Simulation summary

| Compound | Symmetry | Case | Method | Result | lab value |
|---|---|---|---|---|---|
| Ag₂HgSe₂ | No. 2 | Zn substituting for Ag (Zn(Ag)), 1/14 substitution | r2SCAN | lattice constant a 4.340 Å; lattice constant b 4.375 Å; lattice constant c 6.776 Å; mean distance from the doped site to its 2 nearest neighbours 2.321 Å; change in volume per atom -1.454 % | - |
| β-Sr₂SiO₄ | No. 14 | Cd substituting for Si (Cd(Si)), 1/4 substitution | HSE06 | lattice constant a 5.763 Å; lattice constant b 7.276 Å; lattice constant c 11.12 Å; mean distance from the doped site to its 4 nearest neighbours 2.117 Å; change in volume per atom 6.804 % | - |
| WMoSSe2Te | P3m1 | Sb substituting for Se (site 2 of 4), 1 in 12 | r2SCAN+D3(BJ) | lattice constant a 3.331 Å; lattice constant c 26.23 Å; mean distance from the doped site to its 3 nearest neighbours 2.719 Å; change in volume per atom 0.271 % | - |
| R-Nb₂O₅ | No. 12 | - | HSE06 | lattice constant a 12.82 Å; lattice constant b 3.814 Å; lattice constant c 3.980 Å; density 4.535 g/cm³; mean distance to the nearest neighbour 1.841 Å; β of the conventional cell 90.62 ° | Nb2O5 (phase not stated): density = 4.5 g/cm³ |
| AuSn2 | C2/c | Bi substituting for Sn, 1 in 16 | r2SCAN | lattice constant a 8.165 Å; lattice constant b 8.086 Å; lattice constant c 5.427 Å; mean distance from the doped site to its 8 nearest neighbours 3.201 Å; change in volume per atom 1.414 % | - |
| rock salt SnSe | - | Ir substituting for Sn (Ir(Sn)), 1/16 substitution | r2SCAN | lattice constant a 5.967 Å; mean distance from the doped site to its 6 nearest neighbours 2.615 Å; change in volume per atom -2.718 % | - |
| Hf3TiO8 | Pm | Nb substituting for Hf (site 3 of 3), 1 in 12 | HSE06 | lattice constant a 5.528 Å; lattice constant b 3.282 Å; lattice constant c 6.397 Å; mean distance from the doped site to its 9 nearest neighbours 2.157 Å; change in volume per atom -0.256 % | - |
| Au₈Ag₃In₂ | No. 65 | - | PBEsol | lattice constant a 7.705 Å; lattice constant b 16.79 Å; lattice constant c 3.916 Å; density 13.96 g/cm³; mean distance to the nearest neighbour 2.768 Å; shortest distance between two atoms 2.725 Å | - |
| KAuC₂ | No. 123 | - | PBEsol | lattice constant a 4.230 Å; lattice constant c 5.178 Å; density 4.661 g/cm³; mean distance to the nearest neighbour 1.879 Å; mean distance from K to its 8 nearest neighbours 3.056 Å | - |
| AgNCO | No. 148 | In substituting for Ag (In(Ag)), 8.33% In doping | HSE06 | lattice constant a 16.33 Å; lattice constant c 5.835 Å; mean distance from the doped site to its 2 nearest neighbours 2.669 Å; change in volume per atom 5.406 % | - |
| Mg₂Ge | No. 157 | Zn substituting for Mg (Zn(Mg)) (4-fold site), 1/18 substitution | r2SCAN | lattice constant a 7.022 Å; lattice constant c 4.125 Å; mean distance from the doped site to its 4 nearest neighbours 2.649 Å; change in volume per atom -1.351 % | - |
| AuCu7Sn8 | P2/m | - | r2SCAN | lattice constant a 5.082 Å; lattice constant b 8.373 Å; lattice constant c 7.210 Å | - |